First-principles data

Task: estimate the r2SCAN on r2SCAN+rVV10 geometries result for intact adsorbed BCl3 on a-Si$_3$N$_4$ with 4.3 F/nm² and 4.3 NH/nm² (adsorbed at an areal density of 0.86/nm²) (remark: one small patch, and a learned potential made the glass; the surface is metastable, as it has a lower form).
Answer: ΔE$_{vac}$ relative to the adsorbate-free surface 1.40 eV

Task: estimate the r2SCAN+rVV10 on r2SCAN geometries result for the recoil ejection of Cu from the surface of clean Cu(110) surface after addition of 11.2 Cl/nm² (outward normal recoil of Cu (3 Cu-Cu, 3 Cu-Cl surface bonds, depth 0.84 Å below the top atom), cell area 0.72 nm², 0 K) (remark: the same calculation in r2SCAN missed its lab check on differences between elements' cohesive energies).
Answer: energy required to fully detach neutral Cu without re-optimisation of any atomic positions 5.36 eV

Task: estimate the rev-vdW-DF2 result for CH$_3$OH* → CH$_2$OH* + H*, Rh(111), 2.5 Me-amd nm⁻² precoverage (1.57 nm² cell, Me-amd: N,N'-dimethylacetamidinate).
Answer: stretched C-H bond length in the TS geometry (bond breaking) 1.52 Å, transition-state imaginary-mode wavenumber with immobile slab atoms, sign dropped 922 cm⁻¹, net atomic Bader charges summed over the adsorbate in the transition state -0.08 e and zero-point energy contribution to the forward activation barrier -0.16 eV

Task: estimate the r2SCAN result for TiAl$_3$ [No. 139] (D0₂₂, ideal shear in the (001)[110] system, relaxed (other stresses zero)) (remark: past the first instability in r2SCAN).
Answer: strain energy at 21% shear strain 197.4 meV per atom, strain energy at 22.8% shear strain 226.0 meV per atom, strain energy at 24.5% shear strain 254.6 meV per atom and strain energy at 28% shear strain 308.8 meV per atom

Task: estimate the ωB97X-D3(BJ) result for the gas-phase addition MoO2(acac)2 + BH3 → MoH(O)(BH2O)(acac)2 (acac: acetylacetonate).
Answer: singlet TS entropy with respect to the isolated reactants (step 1 of 2, 298 K, 1 bar) -147.1 J/(mol K) and ΔZPE‡ relative to separated reactants (singlet path, step 1 of 2) 11.9 kJ/mol

Q: What does harmonic transition-state theory on optB88-vdW//rev-vdW-DF2 give for the reaction Ru(Me-amd)2(CO)2* → Ru(Me-amd)2(CO)* + CO* on Ru(10-15) precovered with 5.9 Si per nm² (1.69 nm² cell, Me-amd: N,N'-dimethylacetamidinate) (remark: the same calculation in rev-vdW-DF2 missed its lab check on clean surfaces' barriers; no saddle, as the path falls straight to the products; may be too fast, as any rise to the separated fragments isn't counted)?
A: The log10 of the reaction probability per gas-surface collision at 300 °C is 0.0.

Task: estimate the rev-vdW-DF2//r2SCAN+rVV10 result for the reaction Li* + F* + Hdmae(g) → Li(dmae)* + HF(g) (dmae = 2-dimethylaminoethoxide) at a top Li atom (originally bonded to 5 F) on (100) LiF surface (surface area of 1.18 nm² per cell) (remark: not checked against measurements).
Answer: reaction energy of the ligand's uptake 0.75 eV

Q: What does r2SCAN+rVV10 give for a coherent, periodic multilayer of rock-salt-type MgO and ZnO with layers parallel to (110) (2 and 1 cation planes in turn, stress-free, space group Immm) (remark: not checked against measurements)?
A: The O contribution to the valence band maximum is 0.70, the Zn contribution to the valence band maximum is 0.29, the oxygen character of the conduction-band-edge states is 0.44, the zinc character of the conduction-band-edge states is 0.39 and the magnesium character of the conduction-band-edge states is 0.17.

Task: estimate the LC-ωPBE-D3(BJ)/SMD//B3LYP-D4 result for the F⁻/NH$_4$⁺ etching of the Si-H bond of the SiH(GeH$_3$)$_2$-H cluster (model for SiGe) in water (associative mechanism, 3 additional explicit waters, preformed etchant complex at 1 mol/L) (remark: this method missed its lab check).
Answer: effective activation Gibbs energy at 25 °C (maximum rise above the lowest preceding minimum, reactants included) 103.4 kJ/mol and lg(k/s⁻¹) per bond from Eyring theory at 25 °C and c(preassociated etchant) = 1 mol/L -5.3

Q: What does HSE06 on r2SCAN+rVV10 geometries give for Pca2₁ Hf$_{0.75}$Zr$_{0.25}$O$_2$ with 6.25% Ga on cation sites, compensated by vacancies on 1.56% of O sites (stress-free, one Hf$_{23}$Zr$_7$Ga$_2$O$_{63}$ SQS, homogeneous ferroelectric reversal along the tetragonal-mediated path) (remark: not checked against measurements; the tetragonal structure is distorted)?
A: The barrier height for polarization switching is 46.6 meV per formula unit.

Q: What does r2SCAN with HSE06 band edges give for substitutional arsenic on the gallium site (AsGa) in ordered Ga$_{0.75}$Al$_{0.25}$P [No. 215] (alloy with an ordered atomic arrangement) (remark: such peaks were too low in GaN)?
A: The PL band maximum ħω_max for radiative capture of a VBM hole in charge state 0 is 1.03 eV.

Q: What does TASK on r2SCAN geometries give for the F-43m InSb host with selenium incorporated at 1.56% of the antimony lattice positions (2.3×10²⁰ cm⁻³) (ordered neutral dopants, r2SCAN+rVV10 lattice parameters of the pristine host, spin-orbit coupling neglected) (remark: the same calculation in HSE06 missed its lab check)?
A: The calculated energy gap change due to doping, between the band edges of host character is -0.066 eV.